Computed values

| Formula | Case | Theory | Remark | Energy above the wurtzite phase [meV per formula unit] |
|---|---|---|---|---|
| zinc blende AlN with In on 8.33% of the cation sites and La on 8.33% of the cation sites | stress-free, one quasi-random Al40In4La4N48 cell | HSE06 on r²SCAN+rVV10 geometries | not checked against measurements | 50.0 |